Computed values

According to DFT (r2SCAN), a Ga atom (neighbours O at 1.79, 1.83 and 1.89 Å; H at 1.58 Å; nearest metal Zn at 2.90 Å; 1.58 Å from the defect) at interstitial H (charge -1; as H on metal; nearest metals Ga at 1.6 Å, Zn at 2.0 Å, Ga at 2.7 Å, Ga at 2.8 Å and Zn at 3.0 Å) in amorphous InGaZnO4 (cooled at 3 K/ps) (remark: such values missed their lab check; a learned potential made the glass; usually not the lowest form at this charge) has a quadrupole coupling C_Q of ⁷¹Ga of 20.9 MHz and a field-gradient asymmetry η of 0.88.
According to DFT (r2SCAN), a Ga atom (bonded to 4 O at 1.80 to 1.84 Å) in amorphous Ga2O3 (defect-free, quenched sample 1) (remark: such values missed their lab check; a learned potential made the glass; the sign means little, as η is near 1) has a quadrupole coupling C_Q of ⁷¹Ga of -6.1 MHz and a field-gradient asymmetry η of 1.
According to HSE06 on r2SCAN geometries, a Ga atom (bonded to 4 O; to 6 O without the defect; 2.07 Å from the defect) at an O vacancy (charge 0; the missing O was bonded to 2 In and 2 Ga; nearest metals In at 2.0 Å, In at 2.0 Å, Ga at 2.1 Å, Ga at 2.5 Å and Ga at 3.1 Å) in amorphous oxide of In and Ga in the atomic ratio 1:5 (remark: such values missed their lab check; a learned potential made the glass) has a quadrupole coupling C_Q of ⁷¹Ga of 30.1 MHz.